Simulation summary

low-density a-InGaZnO4 (ρ = 5.24 g/cm³), O atom (of a hydroxyl; neighbours Zn at 2.20 Å (which has 4 O), In at 2.21 Å (5 O), In at 2.26 Å (5 O); H at 0.975 Å; 0.97 Å from the defect) at interstitial H (charge +1; as a hydroxyl; nearest metals Zn at 2.6 Å, In at 2.6 Å, In at 2.7 Å, Zn at 2.9 Å and Zn at 3.1 Å), spectral broadening 1 eV, measured ZnO peak used as the energy calibration standard / r²SCAN with half a core hole (remark: such values missed their lab check; a learned potential made the glass) / oxygen K-edge XAS onset (0.25 Mb cross-section threshold): 533.65 eV / O K-edge XAS centroid (528–548 eV): 539.68 eV / O K-edge NEXAFS peak position (1st of 3): 535.0 eV / photon energy of O K-edge absorption peak 2 of 3: 537.8 eV / O K-edge absorption peak energy (3rd of 3 peaks): 539.2 eV